Calculated properties

1. m-hafnium(IV) oxide, Ta–Sr complex (TaHf–SrHf), charge 0, spin 1/2, about C1 symmetry, nucleus: O with 1 O at 2.08 Å and 4 Hf at 2.19 to 2.46 Å, 2.08 Å from the atom with the most spin: r2SCAN on HSE06 geometries (remark: in a test radical the isotropic part was over 25% off the all-electron value) ¹⁷O Fermi contact term -99.0 MHz, ¹⁷O anisotropic hfi parameter (A∥ − a)/2 -67.6 MHz
2. (101) face of α-cristobalite SiO₂ carrying 4.9 NH₂ per nm², etch step (*O)2Si(OH)2 + H2O(g) → (*O)Si(OH)3 + *OH (H2O breaking the Si-O back bond; once the site has reacted with 1 H2O), 1.63 nm² cell: HSE06-D3(BJ)//r2SCAN+rVV10 (remark: not checked against measurements; the surface is metastable, as it has a lower form) energy of adsorption before reaction (negative = favourable) -0.50 eV, energy change on forming the product from the separated reactants 0.14 eV, E(product) − E(separated reactants) at the best site found -0.23 eV
3. C substituting for Si at the coincidence interface of Si-terminated NiSi2(111) with Ta-terminated WC-type TaN(0001), one solute atom per 0.88 nm², matched at 7:12 surface cells, rotated by 10.9°, TaN strained by -1% and -1%: PBEsol (remark: the same calculation in r2SCAN missed its lab check; an idealized interface, with no sites tried inside the TaN; the conductor would break within itself first) Rice-Wang change in work of separation per solute atom, solute on the TaN fracture surface (negative if embrittling) -0.73 eV
4. 4H-carborundum, substitutional Pd on the Si site (PdSi), 4H polytype, charge -1, spin 3/2, on the hexagonal site of Si, about C3v symmetry, nucleus: Pd with 4 C at 2.08 to 2.09 Å, part of the defect and with the most spin: r2SCAN on HSE06 geometries (remark: transition-metal guests' couplings missed their lab check; the orbital term is left out, and may be large) ¹⁰⁵Pd axial hyperfine constant b (with A∥ = a + 2b) 0.48 MHz
5. amorphous 5:1:6 indium-gallium-zinc oxide, mean spectrum of 8 random O atoms, defect-free, quenched sample 5, 1 eV broadening, energy scale calibrated to ZnO's measured peak: r2SCAN with a full core hole (remark: not checked against measurements; a learned potential made the glass) O K-edge absorption cross section at the 1st of 2 peaks 0.83 Mb, O K-edge XAS intensity at the top of peak 2 of 2 (as a cross section) 0.77 Mb
6. decomposition of Rh(C₂H₄)₂* to Rh(C₂H₄)* + C₂H₄* on the (110) face of RhAl terminated by both aluminum and rhodium and carrying 11.9 Al adatoms per square nanometer, 1.01 nm² cell: RPBE//rev-vdW-DF2 (remark: it binds differently on the clean surface) transition-state destabilization relative to the clean surface, both energies referenced to the gas (positive = less stable) -1.32 eV
7. V_O with 2 added F near the m-HfO₂(001)/a-SiO₂ interface, 0.6 Å into the amorphous SiO2 from interface 1: HSE06 (remark: one site in one model; not checked against measurements) passivation reaction energy (negative if exothermic) exchanging atoms with F2 molecules (Fermi level at mid-gap of monoclinic HfO2) -6.76 eV, passivation reaction energy (negative if exothermic) from 2 HF, releasing H2 (Fermi level at mid-gap of monoclinic HfO2) -0.95 eV
8. amorphous 1:3:2 indium-gallium-zinc oxide, O atom (neighbours Ga at 1.85 Å (which has 4 O), Zn at 1.90 Å (4 O), Zn at 1.91 Å (4 O)), defect-free, quenched sample 6, 1 eV broadening, energy scale calibrated to ZnO's measured peak: r2SCAN with half a core hole (remark: such values missed their lab check; a learned potential made the glass) O K-edge XAS peak position (5th of 5 peaks) 546.9 eV
9. monoclinic ZrO2 in P21/c, Hf on Zr's site next to a vacancy of O, charge 0, on the O site with 4 Zr at 2.15 to 2.27 Å, atom: Zr with 6 O at 2.05 to 2.26 Å, 2.2 Å from the defect: HSE06 ΔSCF on r2SCAN geometries (remark: such values missed their lab check, which had only other elements) binding-energy shift of the Zr 3d photoemission peak from its position in the defect-free material -1.09 eV
10. Ir(111)-(2×2) with 0.25 ML of O in fcc sites, S atom (bonded to O and 2 Cl, and to Ir of the surface) of intact adsorbed SOCl2, coverage 0.98 per nm²: PBEsol ΔSCF on r2SCAN+rVV10 geometries (remark: not checked against measurements; at best metastable, as a reacted form is lower) ΔBE(S 2p3/2) vs. S bonded to O and 2 Cl in SOCl₂(g) (adsorbate-free surface work function added) -2.82 eV
11. aqueous half-reaction [TiOF2(OH)2]²⁻ + H2O + H⁺ + e⁻ ⇌ [TiF2(OH)3(H2O)]²⁻: PBE0-D3(BJ)/SMD//B3LYP-D4 with no outer waters (remark: the same calculation in ωB97M-V/SMD missed its lab check; the method's mean absolute error on like measurements is 0.38 V) standard reduction potential vs. SHE -1.01 V
12. hydroxylated α-Al2O3(0001), with 15.3 bridging OH per nm², band of the Mo-Cl stretch of Cl bonded to Mo (mixed with the skeletal bend at Mo bonded to three Cl and two O; the higher in wavenumber of 2 such; 2 modes per cell) at the reacting site after the step O-MoCl4* + H2O → O-MoCl3(OH)* + HCl (earlier: MoCl5 binds at O-H and loses Cl as HCl), 1.4 nm² cell: rev-vdW-DF2 (remark: such values missed their lab check in r2SCAN+rVV10; the product may have lower forms; less sure, as it couples to atoms that were held) intensity-weighted average harmonic wavenumber 375 cm^-1
13. β-Ga2O3 in C2/m, Ta on Ga's site, charge +1, spin 1/2, on the Ga site with 6 O at a mean 2.00 Å, about Cs symmetry, nucleus: O with 3 Ga at 1.89 to 2.08 Å and 1 Ta at 2.14 Å, 2.14 Å from the atom with the most spin, mean of 2 alike: r2SCAN on HSE06 geometries (remark: sensitive to the k-mesh) ¹⁷O NQCC -2.34 MHz, site spin magnetisation (Voronoi-cell integration) 0.038 electrons
14. titanium(III) nitride in No. 225, Rh diffusion by exchange with a vacancy, on Ti's site, paired with a vacancy of Ti: optB86b-vdW on r2SCAN geometries (remark: the same calculation in r2SCAN missed its lab check) activation energy of diffusion at a fixed vacancy concentration 2.60 eV
15. SiH₃(NiPr₂) adsorption on clean P6_3mc ZnO(10-10), coverage 0.75 per nm², reacted: split into SiC6H16N (on O and Zn) and H (on Zn), 1 Si-H bond opened: rev-vdW-DF2//r2SCAN+rVV10 (remark: not checked against measurements; other products may be lower) adsorption energy with surface reaction, referenced to the gas-phase molecule (exothermic negative) -2.22 eV
16. amorphous In-Ga-Zn oxide (In:Ga:Zn = 2:3:1), O atom (bonded to 2 In, 1 Ga and 1 Zn; 3.01 Å from the defect) at an O vacancy (charge 0; the missing O was bonded to 2 In and 2 Ga; nearest metals Ga at 1.6 Å, In at 1.8 Å, In at 2.5 Å, Ga at 2.8 Å and Zn at 2.9 Å): LAK on r2SCAN geometries (remark: such values missed their lab check; a learned potential made the glass; the sign means little, as η is near 1) ¹⁷O quadrupolar coupling constant C_Q -2.27 MHz